Computed values

| Crystal | System | Functional | Remark | Reaction energy (to the separated products) [eV] | Desorption energy of the gaseous product [eV] |
|---|---|---|---|---|---|
| (2×1) Si0.5Ge0.5(100) with one chlorine atom chemisorbed on each atom of the surface dimers | etch step (*Si)GeCl3 → *SiCl + GeCl2(g) (GeCl2 leaving; once the site has reacted with 2 HCl), at the Ge initially coordinated to three Cl (2.15, 2.16, 2.16 Å) and one Si (2.45 Å), cleavage of its 2.16 and 2.45 Å bonds, 1.22 nm² surface cell | RPBE//r²SCAN+rVV10 | r2SCAN+rVV10 missed its lab check on desorption; includes the strain of a crowded layer; may include the relief of strain in an etched pit; one random arrangement of the alloy | -1.40 | -0.36 |